First-principles data

1. Ni$_{2}$SnSb [P-6m2]: WC density of states within about 0.4 eV of the Fermi level 0.479 states/eV per atom